Calculated properties

compound, symmetry, case, functional, remark, result
4H-Ag, P63/mmc, "(10-11) surface, 11.4 Å film", r2SCAN, -, average nearest-neighbor distance 2.855 Å; geometric slab thickness excluding atomic radii 9.907 Å; separation of the closest pair of atoms 2.834 Å
BaSe3, Pc, "point defect V_Ba⁰, supercell of 32 atoms, under selenium-rich conditions", r2SCAN, doubtful: it relaxed to a cell whose proportions differ from the given one's by over 8%, defect formation enthalpy ΔH_f 1.6 eV
NiAu, -, "(001) surface slab, approximately 14 Å thick, with Cu on the outermost Au sites", PBEsol+DMFT, -, calculated bandgap energy 0.0 eV
(111)-oriented Ca6Mg2N surface, Fm-3m, 5.9-Å-thick slab, HSE06, -, work function Φ 3.3 eV
TiIrAu, C2/m, "(100) surface, 4.4 Å film", HSE06, doubtful, DOS within ~0.2 eV of E_F 0.492 states/eV per atom
(110)-oriented YSc2CuAl3Ge2 surface, Amm2, 7.6-Å-thick slab, PBEsol, -, γ_surf 1.7 J m-2
NiPt, C2/m, "point defect Ag_Ni (next to 4 Ni and 8 Pt), substitution level 1/16", HSE06, doubtful: it includes the strain energy of another functional's geometry, energy of substitution 0.1 eV
Ti3Mo4RuN8, Cm, "point defect V_N⁰ (site 3 of 8), 32-atom supercell", r2SCAN, -, mean outward relaxation of the nearest neighbours around the defect 0.021 Å; largest displacement of a host atom 0.112 Å
Pd4Pt4In, I4/mmm, -, LAK, doubtful: it includes the strain energy of another functional's geometry, formation energy referenced to the I4/mmm phases of Pt8In and Pd8In -29.92 meV atom⁻¹
Sr3CaZn4, P4/mmm, "W substituting for Ca, 1 in 4", r2SCAN, -, lattice parameter a 3.748 Å; lattice parameter c 15.39 Å; average distance from the impurity site to the 8 nearest atoms 2.637 Å; relative change in mean atomic volume -3.585 %
BeZn2Te3, -, "(100) surface slab, ~8 Å thick ({110} of the parent cubic lattice), outermost Te replaced by O", HISS, -, CBM depth below vacuum 4.6 eV
HfNiAl, P-62m, "neutral Ni vacancy (9-fold site), 27-atom cell, from the pure elements", PET-OMat-S (machine-learned potential), -, defect formation enthalpy ΔH_f 2.3 eV
Ti4NiCu, P4/mmm, -, MS-PBEl, -, DOS within ~0.4 eV of E_F 0.746 states/eV per atom
(010)-oriented Ti2NiAs surface, P21/m, 5.4-Å-thick slab, HSE06, -, DOS within ~0.2 eV of E_F 0.746 states/eV per atom
(100)-oriented LaPtGe3 surface, P2/m, 4.2-Å-thick slab, r2SCAN, -, calculated bandgap energy 0.0 eV
Ca2Ag, I4/mcm, -, PET-OMAD-S (machine-learned potential), without LO-TO splitting, highest Γ-point phonon frequency 179 1/cm
CaAuInGa, C2/m, -, PET-OMAD-S (machine-learned potential), -, cell volume per atom 21 Å³ per atom
ScRu2Ge2, I4/mmm, "neutral Ge interstitial, 25-atom cell", SG4, -, DOS within ~0.4 eV of E_F 0.500 states/eV per atom
Ba2P7I, P21/m, "point defect V_P⁰ (site 5 of 5), 40-atom supercell", r2SCAN, -, total spin magnetic moment of the cell 1 Bohr magnetons; highest spin magnetic moment among all atomic sites 0.330 Bohr magnetons
Ti2Cr2CuTe8, Imm2, -, SevenNet-l3i5 (machine-learned potential), -, G_H 12.53 GPa; Young's modulus E in the Hill approximation 33.21 GPa; maximum zone-centre phonon frequency ω_max of the modelled cell 237.8 1/cm; formation energy referenced to the F-43m phases of Ti4CuTe8 and Cr4CuTe8 0.136 meV atom⁻¹; ν_VRH 0.325; v_L (polycrystal) 2.807 km/s
PdAg4Sn, -, "(100) surface slab, around 9 Å in thickness, indices relative to the ordered structure's axes", r2SCAN, doubtful, work function Φ 4.2 eV
Cs3BiTe3, R3m, -, HSE06, -, orientationally averaged effective hole mass (harmonic average) 1.411 m_0
(110)-oriented ordered CoGa0.8Al0.2 surface, P4/mmm, 8.0-Å-thick slab, r2SCAN, -, average nearest-neighbor distance 2.415 Å; geometric slab thickness excluding atomic radii 6.400 Å; separation of the closest pair of atoms 2.365 Å
Ni3AgSn2Sb, Cm, -, PBEsol+DMFT, -, maximum dynamically screened moment of a d shell in the paramagnetic state 0.055 Bohr magnetons; largest instantaneous d-electron local moment 0.954 Bohr magnetons; m*/m_band 1.212